Calculated properties

Compound, System, Theory, Remark, Attacked-S Bader charge [e], net Bader charge on the departing S [e]
GeS₂ glass, "reaction S-S + NH3 → S-NH2 + H-S of one molecule with one S-S bond, at one 2.06 Å bond picked as typical, with the attacked S bonded to 2 S, and the leaving S to 1 S and 1 Ge at an angle of 96° to the bond, before the molecule comes", r²SCAN+rVV10, a learned potential made the glass, 0.02, -0.35